Simulation summary

MgOBr in C2/m by rVV10 → frequency of the lowest Γ-point optical mode (negative values denote imaginary frequencies) -222.0 1/cm
GaBiSbInO6 in R3, No. 146, at 2 gigapascals by DFT (r2SCAN) → frequency of the lowest Γ-point optical mode (negative values denote imaginary frequencies) 83.72 1/cm, mean electronic dielectric constant ε_∞ 5.036, static refractive index n(0) averaged over directions 2.244, optical anisotropy Δn (n_e − n_o) -0.085
Mo4Nb3Ta in Pmmm, No. 47, under uniaxial strain of +1.6% in the [010] direction, other dimensions fixed by hybrid DFT (HSE06) → frequency of the lowest Γ-point optical mode (negative values denote imaginary frequencies) 92.33 1/cm
RhVZr2 in P4/mmm, No. 123 by DFT (PBEsol) → frequency of the lowest Γ-point optical mode (negative values denote imaginary frequencies) 119.8 1/cm
AlInPAs in Pmm2, No. 25, under uniaxial strain of +1.5% in the [001] direction, other dimensions fixed by PET-MAD-S 1.6 (machine-learned potential) → frequency of the lowest Γ-point optical mode (negative values denote imaginary frequencies) 51.60 1/cm
Ni3In2Se2 in R-3m by DFT (r2SCAN) → frequency of the lowest Γ-point optical mode (negative values denote imaginary frequencies) 75.81 1/cm
Ga2In2P3Sb in R3m, No. 160 by DFT (PBEsol) → frequency of the lowest Γ-point optical mode (negative values denote imaginary frequencies) 40.65 1/cm, isotropic average of the lattice thermal conductivity tensor at 300 K 22.47 W/m-K, κ_ph(300 K) perpendicular to the c axis 24.81 W/m-K, isotopically pure lattice thermal conductivity κ_pure at 300 K, averaged over x, y and z 22.84 W/m-K
IrV2C in R-3m, No. 166 by DFT (PBEsol) → frequency of the lowest Γ-point optical mode (negative values denote imaginary frequencies) 114.6 1/cm, e-ph resistivity at 300 K (I ∥ ab) 16.50 μΩ cm, phonon-limited electrical resistivity ρ_c at 300 K 56.08 μΩ cm, electron-phonon mass enhancement parameter λ 0.566, electron mean free path λ (300 K) 4.080 nm
PtTe5 in Cmmm, at 3 GPa by optPBE-vdW → frequency of the lowest Γ-point optical mode (negative values denote imaginary frequencies) 31.34 1/cm
HgInAlTe4 in I-4 by optB88-vdW → frequency of the lowest Γ-point optical mode (negative values denote imaginary frequencies) 40.48 1/cm
GaAuSTe in Cc, No. 9 by MACE-MPA-0+D3(BJ) (machine-learned potential) → frequency of the lowest Γ-point optical mode (negative values denote imaginary frequencies) 35.17 1/cm
ZrAg2Cl6 in R-3, No. 148, (0001) biaxial strain, ε = -2% by HSE06+D3(BJ) → frequency of the lowest Γ-point optical mode (negative values denote imaginary frequencies) 24.29 1/cm
Sn2VTa in I4mm, No. 107 by PET-OMAD-S (machine-learned potential) → frequency of the lowest Γ-point optical mode (negative values denote imaginary frequencies) 69.98 1/cm
KCsO in R3m, No. 160 by DFT (PBEsol) → frequency of the lowest Γ-point optical mode (negative values denote imaginary frequencies) 83.90 1/cm
Ti4InC2As in P-6m2 by DFT (PBEsol) → frequency of the lowest Γ-point optical mode (negative values denote imaginary frequencies) 78.00 1/cm, e-ph resistivity at 300 K (I ∥ ab) 29.21 μΩ cm, phonon-limited electrical resistivity ρ_c at 300 K 58.18 μΩ cm, electron-phonon mass enhancement parameter λ 0.559, electron mean free path λ (300 K) 5.208 nm
ZrScN2 in P4/mmm, No. 123, under uniaxial strain of -1.5% in the [110] direction by HISS → frequency of the lowest Γ-point optical mode (negative values denote imaginary frequencies) 253.1 1/cm
RhRb3H6 in Fm-3m, No. 225, under uniaxial strain of -2.4% in the [110] direction, other dimensions fixed by DFT (r2SCAN) → frequency of the lowest Γ-point optical mode (negative values denote imaginary frequencies) 78.90 1/cm, mean electronic dielectric constant ε_∞ 3.246, static refractive index n(0) averaged over directions 1.802
AuGeAs in P3m1 by DFT (PBEsol) → frequency of the lowest Γ-point optical mode (negative values denote imaginary frequencies) 108.8 1/cm
TaIr5Al4 in P4/mmm by DFT (PBEsol) → frequency of the lowest Γ-point optical mode (negative values denote imaginary frequencies) 60.00 1/cm, e-ph resistivity at 300 K (I ∥ ab) 4.774 μΩ cm, phonon-limited electrical resistivity ρ_c at 300 K 4.865 μΩ cm, electron-phonon mass enhancement parameter λ 0.229, electron mean free path λ (300 K) 49.35 nm
Sc3GaN4 in Cmmm, -0.5% biaxial strain in the (010) plane by PET-OMAD-S (machine-learned potential) → frequency of the lowest Γ-point optical mode (negative values denote imaginary frequencies) 92.66 1/cm
Pt3TeS2Se3 in Cm, No. 8, under uniaxial strain of -2% in the [010] direction by r2SCAN+D3(BJ) → frequency of the lowest Γ-point optical mode (negative values denote imaginary frequencies) 66.94 1/cm
Rb2TeCl4I2 in I4/m, No. 87, at the lattice parameters of Cs2TeCl4I2 by DFT (PBEsol) → frequency of the lowest Γ-point optical mode (negative values denote imaginary frequencies) 25.02 1/cm, mean electronic dielectric constant ε_∞ 4.003, static refractive index n(0) averaged over directions 2.001, optical anisotropy Δn (n_e − n_o) 0.369
WRh3 in P63/mmc by HSEsol → frequency of the lowest Γ-point optical mode (negative values denote imaginary frequencies) 107.5 1/cm
Ca3BAsO3 in P6_3/mmc, No. 194 by DFT (PBEsol) → frequency of the lowest Γ-point optical mode (negative values denote imaginary frequencies) 78.87 1/cm, mean electronic dielectric constant ε_∞ 5.311, isotropic average of the lattice thermal conductivity tensor at 300 K 2.707 W/m-K, κ_ph(300 K) perpendicular to the c axis 2.583 W/m-K, c-axis lattice thermal conductivity at 300 K 2.957 W/m-K, isotopically pure lattice thermal conductivity κ_pure at 300 K, averaged over x, y and z 2.745 W/m-K